DFT results

We ran r2SCAN+rVV10 on the reaction MoO2Cl2 → MoOCl2* + O* at a full inhibitor layer of (dimethylamino)trimethylsilane (bound by SiMe3(NMe2) → SiC5H14N* + ½ H2; 2.0 per nm²), less one molecule per cell, on bare Co(0001) (1.47 nm² cell) and found that its length of the reacting Mo–O bond in the transition-state structure is 3.01 angstrom, its length of the reacting Mo–Co bond in the transition-state structure is 2.81 angstrom and its length of the reacting O–Co bond in the transition-state structure is 1.90 angstrom.

We ran LC-ωPBE-D3(BJ)/SMD//B3LYP-D4 on the aqueous cleavage of the Si-H bond of Si(SiH3)(NH2)(OH)-H (a cluster model of silicon with nitrogen) by F⁻ (plus 3 explicit H2O, etchant conc. 1 M, proceeding associatively on a path other than the lowest found) (remark: this method missed its lab check) and found that its Gibbs free energy of activation ΔG‡ at 25 °C for the greatest climb from the reactants or any previously reached minimum is 94.9 kJ mol⁻¹.

When Si3Ge (P-4m2) with B on 2.08% of the Si sites (7.5×10²⁰ cm⁻³) (ordered alloy, periodic array of neutral dopants, site beside 4 Si, at the undoped r2SCAN lattice, site symmetry -42m, no spin-orbit coupling) is calculated with HSE06 on r2SCAN geometries (remark: not checked against measurements; another form is close in energy, and other methods may prefer it), the M$_{rms}$·V$_{cell}$ for dopant scattering of holes (q = 0.57 Å⁻¹, states 0.32 eV from E$_{v}$) is 35 eV Å³.

When the aqueous complexation reaction [Co(H$_{2}$O)$_{6}$]³⁺ + C$_{2}$H$_{4}$NO$_{2}$⁻ = [Co(C$_{2}$H$_{4}$NO$_{2}$)(H$_{2}$O)$_{4}$]²⁺ + 2 H$_{2}$O (ligand, in any protonation state: glycinate) is calculated with LC-ωPBE-D3(BJ)/SMD//B3LYP-D4 with no outer waters (remark: the same calculation in ωB97M-V/SMD missed its lab check; the method's mean absolute error on like measurements is 8.8 log units), the log₁₀ K$_{bind}$ (25 °C) is 33.2.

When the reaction O-H* + MoCl5 → O-MoCl4* + HCl at a full inhibitor layer of butylphosphonic acid (bound by BuPO3H2 + OH* → PC4H10O3* + H2O; 0.7 per nm²) on SiOCH, modeled as methylated amorphous SiO$_{2}$ with 2.8 Si-CH$_{3}$ and 1.4 OH per nm² (simulation cell cross-section 1.45 nm²) is calculated with optB88-vdW//r2SCAN+rVV10 (remark: not checked against measurements; one patch of a glass that a learned potential made; the slab may have a lower form), the transition-state energy relative to the separated reactants is 1.42 eV, the activation barrier relative to the adsorbed state is 2.87 eV, the change in transition-state energy on inhibition, inhibited minus uninhibited, most favourable site on each surface is 1.68 eV, the energy of the adsorbed products relative to the separated reactants is 0.39 eV and the net reaction energy with reactants and products at infinite separation is 0.78 eV.

When the reaction SnH$_{2}$(NH$_{2}$)$_{2}$(g) + e⁻ → SnH$_{2}$(NH$_{2}$)⁺(g) + NH$_{2}$⁻(g) + e⁻ is calculated with CCSD(T)//ωB97X-D3(BJ) (remark: not checked against measurements), the 0 K thermochemical threshold energy is 9.37 eV.

We ran r²SCAN on nitrogen incorporated in place of oxygen in an amorphous InGaZnO$_{4}$ network quenched at 3 kelvin per picosecond (oxygen position formerly bound to gallium (1.82 Å), zinc (1.91 Å) and indium (2.07 Å)) (remark: a learned potential made the glass; not checked against measurements, and a related check on crystals missed; the RPA puts such levels lower in energy; one site in one model; in a larger cell the conduction band may take its electrons) and found that its trap depth E$_{c}$ − E$_{t}$ (+/−) is 0.43 eV.

When a Zn atom (bonded to 4 O; 3.21 Å from the defect) at interstitial H (charge -1; as H on metal; nearest metals Zn at 1.6 Å, Zn at 1.9 Å, In at 2.9 Å, Zn at 3.0 Å and Zn at 3.0 Å) in amorphous In-Zn mixed oxide with a molar In-to-Zn ratio of 1:3 is calculated with HSE06 on r2SCAN geometries (remark: such values missed their lab check; a learned potential made the glass; usually not the lowest form at this charge), the QCC C_Q for Zn-67 is 20.5 MHz.

When an O atom (bonded to 1 In, 1 Ga and 2 Zn; 3.30 Å from the defect) at interstitial H (charge +1; as a hydroxyl; nearest metals In at 2.6 Å, Zn at 2.7 Å, In at 2.7 Å, Ga at 2.7 Å and In at 2.8 Å) in amorphous In-Ga-Zn oxide (In:Ga:Zn = 3:1:1) is calculated with LAK on r2SCAN geometries (remark: such values missed their lab check; a learned potential made the glass), the C_Q(¹⁷O) is 1.35 MHz.

When the reaction Al(C2H5)2(dmap)* → Al(C2H5)2* + dmap* on Al-terminated θ-CuAl2(001) (dmap: 1-dimethylamino-2-propoxide) is calculated with harmonic transition-state theory on r2SCAN+rVV10//rev-vdW-DF2 (remark: the same calculation in rev-vdW-DF2 missed its lab check on barriers; the barrier may be too low, as DFT didn't follow the whole path; the barrier may be far too high, as the path may not begin at the reactant's lowest pose; an earlier saddle may be higher), the log₁₀ of the forward rate constant k$_{f}$ (s⁻¹) at 200 °C is -1.8, the log₁₀ of the forward rate constant k$_{f}$ (s⁻¹) at 300 °C is 0.8, the log₁₀ of the forward rate constant k$_{f}$ (s⁻¹) at 400 °C is 2.6, the log10 of the reverse rate constant in s⁻¹ at 300 °C, per site at unit coverages is 0.4 and the base-10 logarithm of the reactive sticking coefficient at 300 °C is -1.7.

We ran r2SCAN+rVV10 on H$_{2}$O/Ge(110):H, with each top-layer Ge bonded to a single H (adsorbed as the whole molecule, 0.74 per square nanometre) and found that its distortion energy of the surface on adsorption is 0.01 eV, its adsorbate distortion energy is 0.00 eV, its interaction energy of the strained adsorbate and surface in the distortion/interaction analysis is -0.16 eV, its nonlocal dispersion contribution to the adsorption energy is -0.06 eV, its change in zero-point energy upon adsorption is 0.03 eV and its highest harmonic ν̃ of the adsorbate is 3888 cm⁻¹.

When the reaction CH2CH* → CH2* + CH* on NiSi2(111) is calculated with non-spin-polarized r2SCAN+rVV10//rev-vdW-DF2 in VASP (remark: the same calculation in rev-vdW-DF2 missed its lab check; these minima needn't be the lowest), the forward activation energy from the local minimum immediately preceding the transition state is 2.081 eV and the reverse activation energy relative to the adjacent product-side local minimum is 1.091 eV.

We ran optB88-vdW//rev-vdW-DF2 on CO adsorbed on Mo(110) precovered with 10.7 N per nm² (1.12 nm² cell) (remark: the same calculation in rev-vdW-DF2 missed its lab check on clean surfaces; the layer has a lower arrangement that the search missed) and found that its ΔE$_{ads}$ (negative for stable adsorption) is -1.01 eV and its change in E$_{ads}$ with respect to the pristine surface (positive = less strongly bound) is 0.90 eV.

We ran r2SCAN+rVV10 on the reaction Al-O + H2O → Al-OH + H-O of one molecule with one Al-O bond in non-crystalline Al$_{2}$O$_{3}$ (one typical site with d(Al–O) = 1.78 Å, CN(attacked Al) = 5 O, CN(leaving O) = 3 Al, ∠Al–O–Al = 129° and 136° to this bond, no molecule present yet) (remark: a learned potential made the glass) and found that its Bader atomic charge Q of the attacked aluminum centre is 2.51 e and its Bader charge on the leaving O atom is -1.66 e.

When H interstitial near the amorphous HfO$_{2}$/amorphous In$_{3}$GaZn$_{2}$O$_{8}$ interface (6.2 Å inside a-HfO$_{2}$ from interface 2, coordinated by 1 O (q = +1) or 3 Hf (q = -1)) is calculated with r²SCAN (remark: one site in one model; shallow levels aren't counted), the only stable charge state within the gap of amorphous In$_{3}$GaZn$_{2}$O$_{8}$ is 1 e.

When a surface Ir atom (bonded to 9 Ir, and to C of the adsorbate; 0.1 Å above the adsorbate-free surface's top heavy atom) beside intact adsorbed CoCp(CO)2 on Ir(111) (clean surface) (surface coverage 0.98 nm⁻²) is calculated with r2SCAN ΔSCF on r2SCAN+rVV10 geometries (remark: its lab check passed, but had no case like this; partly dissociated, with a bond stretched by over 18%; at best metastable, as a reacted form is lower), the Ir 4f7/2 core-electron binding energy (CEBE) from E$_{F}$ on a scale anchored to one measured line is 60.38 eV, the iridium 4f7/2 core-electron binding energy shift (ΔCEBE) from the same level in the substrate is -0.43 eV, the Ir 4f7/2 CLS in the initial-state approximation, relative to the substrate peak is -0.51 eV and the relaxation contribution to the Ir 4f7/2 chemical shift with respect to the substrate peak is 0.08 eV.

When tantalum digermanide (P6$_{2}$22) (crystal structure from r2SCAN) is calculated with LAK, the ballistic conductance per unit area across the (0001) plane is 0.383 ×10¹⁵ S/m², the ballistic conductance per unit area across the (10-10) plane is 0.428 ×10¹⁵ S/m², the ballistic conductance per unit area across the (11-20) plane is 0.445 ×10¹⁵ S/m² and the ballistic conductance per unit area across the (10-11) plane is 0.439 ×10¹⁵ S/m².

We ran rev-vdW-DF2 on ML SnSe$_{2}$ atop polar ML CuInP$_{2}$Se$_{6}$ (√3×√3-on-1×1 heterostructure, rotation angle θ = 30°, misfit strain in the polar layer, which is polarized away from the SnSe$_{2}$ on its Cu-free side) (remark: not checked against measurements) and found that its binding energy between the layers is 17.66 meV/Å^2, its vertical separation between the closest atomic planes of neighboring layers is 3.010 angstrom and its step in the planar-averaged electrostatic potential, upper vacuum minus lower is -0.440 V.

When a shorted capacitor of tetragonal (P4mm) PbTiO3 (001) between Ir-ended IrAl(001) electrodes (16 cation planes thick, ending in TiO2 below and PbO above, CsCl-type IrAl strained to fit the film, abrupt single-domain model, polarized away from the top interface, planes counted from the interface that the polarization points away from) is calculated with r2SCAN+rVV10 (remark: not checked against measurements; the electrode is strained by up to 8.3%), the mean cation Bader charge q$_{Bader}$ in cation plane 1 is 1.38 e, the mean cation Bader charge q$_{Bader}$ in cation plane 2 is 2.28 e, the mean cation Bader charge q$_{Bader}$ in cation plane 3 is 1.43 e, the mean cation Bader charge q$_{Bader}$ in cation plane 4 is 2.30 e, the mean cation Bader charge q$_{Bader}$ in cation plane 5 is 1.43 e and the mean cation Bader charge q$_{Bader}$ in cation plane 6 is 2.30 e.

When polar orthorhombic (Pca21) ZrO2 with Lu on 6.25% of the cation sites and compensating vacancies on 1.56% of the O sites (stress-free, one quasi-random Zr30Lu2O63 cell, uniform polarization reversal with oxygen crossing the cation planes, through Pbcm) is calculated with r2SCAN+rVV10, the mean distance moved by the anions relative to the cations is 0.715 angstrom and the path-averaged Z* per anion is -2.01 e.

We ran r²SCAN on $\mathrm{F_{i}}$ in gallium mononitride (defect charge of +1) (remark: such values missed their lab check, which had only other elements) and found that its Ga 2p XPS binding energy shift from the pristine host (initial-state approximation, one atom 3.4 Å away from the defect center) is 0.34 eV.

We ran harmonic transition-state theory on r2SCAN+rVV10//rev-vdW-DF2 on SiHN(CH$_{3}$)$_{2}$(ads) → SiN(CH$_{3}$)$_{2}$(ads) + H(ads) on the W(110) surface (remark: the same calculation in rev-vdW-DF2 missed its lab check on barriers) and found that its log10 of the reverse rate constant in s⁻¹ at 300 °C, per site at unit coverages is 6.4.

When monoclinic (P21/c) ZrO2 with Mg on 3.12% of the cation sites and compensating vacancies on 1.56% of the O sites (clamped to the polar phase's (111) plane at +1% biaxial strain, in its own lowest orientation, one quasi-random Zr31MgO63 cell) is calculated with r2SCAN+rVV10 (remark: the monoclinic phase is strongly distorted), the average Z*$_{Born}$(Mg) is 2.25 e, the average Z*$_{Born}$(Zr) is 5.28 e and the average Z*$_{Born}$(O) is -2.63 e.

When methanol on clean Ta(110) (adsorbed as the whole molecule, 0.81 per square nanometre) is calculated with r2SCAN+rVV10 (remark: this method missed its lab check; at best metastable, as a reacted form is lower in r2SCAN+rVV10), the binding energy to the surface (negative if bound) is -1.11 eV.